With PET-OMat-S (machine-learned potential), we obtain for the neutral point defect v_{Hf} in hexagonal Zr3Hf (P-6m2, no. 187) (36-atom cell, Zr-rich growth conditions) a formation energy E_f of 2.35 eV.
Calculations on the (0001) surface of alpha-quartz GeO2 (P3221) (7.7 Å film) with HSE06@PBE yield a calculated smallest direct gap of 4.370 eV. In the lab, bulk GeO2 (hexagonal, quartz type, P3121) shows a band gap of 6.6 eV.
With DFT (PBEsol), we obtain for a neutral C vacancy (site 2 of 3) in Hf4TiC5 (R-3m) (40-atom cell) a density of electronic states g(E) within roughly 0.4 eV on either side of the Fermi level of 0.182 states/eV per atom.
Calculations on pyrite-type osmium(IV) sulfide(001) surface (Pa-3, no. 205) (thickness t = 5.6 Å) with DFT (PBEsol) yield an E_surf of 1.60 J/m².
Calculations on MnP-type zirconium monotelluride(001) surface (thickness t = 14.1 Å) with DFT (PBEsol) yield a density of electronic states g(E) within roughly 0.2 eV on either side of the Fermi level of 0.818 states/eV per atom.
Calculations on tetragonal CoTiZrSi2 (I-4m2, no. 119) with r2SCAN meta-GGA yield a magnetic moment per atom of 0.33 μ_B/atom.
Calculations on a neutral Si vacancy (site 1 of 3) in open-framework Si (Si24) (Cmcm) (60-atom cell) with HSE03 yield a maximum atom-resolved spin moment of 0.196 Bohr magnetons.
With WC, we obtain for B2 FeCo (remark: doubtful: it includes the strain energy of another functional's geometry) a heat of formation of -0.05 eV atom⁻¹.
With DFT (PBEsol), we obtain for the point defect Si_{Al} in rhombohedral AlZnScO4 (R3m, no. 160) (sublattice concentration 1/4) a substitution energy of 2.94 eV.
Calculations on trigonal AlIn2As3(11-20) surface (P3m1, no. 156) (thickness t = 6.4 Å) with SevenNet-l3i5 (machine-learned potential) yield an E_surf of 0.48 J/m².
With DFT (PBEsol), we obtain for B2 CoHf(110) surface (thickness t = 13.2 Å) (remark: not the ground state) a vacuum work function of 4.06 eV.
Calculations on the neutral point defect v_{Sn} (site 2 of 2) in trigonal Si3GeSn2 (P3m1, no. 156) (calculated in a cell of 24 atoms) with DFT (PBEsol) yield a density of electronic states g(E) within roughly 0.4 eV on either side of the Fermi level of 0.276 states/eV per atom.